Simulation summary

At the PBE level, a neutral interstitial copper atom in Zn<sub>4</sub>CdMgO<sub>6</sub> (space group #146) (24-atom cell, from the pure elements) (remark: doubtful: it includes the strain energy of another functional's geometry) shows a defect formation energy of 4.17 eV. According to PBEsol, a neutral titanium-on-tellurium antisite defect in Ti<sub>5</sub>Te<sub>4</sub> (space group #87) (27-atom cell, Te-rich) has a defect formation energy of 4.45 eV. At the PBE level, the neutral cesium vacancy (3-fold site) in AgCs<sub>5</sub>Se<sub>3</sub> (space group #157) (27-atom cell, from the pure elements) shows a defect formation energy of 1.66 eV. At the r²SCAN+D3(BJ) level, the neutral silicon vacancy (site 2 of 2) in ZnMgSi<sub>2</sub>N<sub>4</sub> (space group #7) (32-atom cell, from the pure elements) (remark: doubtful: it includes the strain energy of another functional's geometry) shows a defect formation energy of 11.47 eV. According to MACE-MPA-0 (machine-learned potential), a neutral native oxygen interstitial in tin monoxide (space group #31) (under +2.4% of biaxial strain in the (010) plane, 32-atom cell, Sn-rich) (remark: doubtful: it includes the strain energy of another functional's geometry) has a defect formation energy of 1.26 eV. According to PBE+D3(BJ), a neutral interstitial copper atom in TeSe (space group #154) (24-atom cell, Se-rich) has a defect formation energy of 1.09 eV. According to PET-OMat-S (machine-learned potential), a neutral sodium-on-niobium antisite defect in NbTaNa<sub>2</sub>O<sub>6</sub> (space group #148) (40-atom cell, from the pure elements) has a defect formation energy of 12.43 eV. According to SevenNet-0 (machine-learned potential), a neutral Se vacancy (site 1 of 3) in a sheet of Ge2SSe3 (36-atom cell, from the pure elements) has a defect formation energy of 0.17 eV. At the PET-MAD-S 1.6 (machine-learned potential) level, a neutral Te vacancy (next to 3 Ge) in GeSc2Se2Te2 (space group R3m) (28-atom cell, from the pure elements) (remark: doubtful: it includes the strain energy of another functional's geometry) shows a defect formation energy of 2.17 eV. According to SevenNet-l3i5 (machine-learned potential), a neutral Sn-on-Cu antisite in AuCuSnBi (space group P3m1) (36-atom cell, from the pure elements) has a defect formation energy of 0.51 eV. According to r²SCAN, the neutral nitrogen vacancy (next to 6 Mo) in Mo<sub>3</sub>WN<sub>4</sub> (space group #164) (32-atom cell, from the pure elements) has a defect formation energy of 1.45 eV. At the MS2 level, the neutral germanium vacancy (next to 1 Ge and 3 Si) in SiGe (space group #156) (32-atom cell, Ge-rich) (remark: doubtful: it includes the strain energy of another functional's geometry) shows a defect formation energy of 3.55 eV.